Computed values

1. a-InGaZnO4 model prepared by cooling at 3 K/ps, O atom (neighbours In at 2.08 Å (which has 5 O), Zn at 2.10 Å (5 O), In at 2.13 Å (5 O); 2.58 Å from the defect) at an O vacancy (charge +1; the missing O was bonded to 2 In, 1 Ga and 1 Zn; nearest metals Zn at 1.8 Å, In at 2.0 Å, Ga at 2.1 Å, In at 3.1 Å and Ga at 3.6 Å): r2SCAN (remark: a learned potential made the glass; it may ionize in a larger cell; this form is never the stable one in HSE06) s-like net spin within the atom's PAW radius 0.004 electrons, l = 1 projected spin population in the atom's PAW augmentation sphere 0.056 electrons